## TaMo7 in C2/m, at 8 GPa
LDA results
density of states N(E) averaged over approximately EF ± 0.2 eV: 0.548 states/eV per atom